Simulation summary

Crystal, Case, Functional, Remark, Distance from the attacked Si to the molecule's Cl [Å]
"SiN:H (Si-rich, amorphous, H content 13 at.%, model Si₅₂N₅₆H₁₆)", "reaction Si-H + HCl → Si-Cl + H2 of one molecule with one Si-H bond, at one 1.48 Å bond picked as typical, with the attacked Si bonded to 1 H, 2 N and 1 Si, and the leaving H to 1 Si, in the product", r2SCAN+rVV10, the glass is a bond-switching model, 2.09